PBEsol gives Fr9Bi2Sb in Immm (-2.25% biaxial strain in the (010) plane) a mean atomic volume of 50 Å3/atom.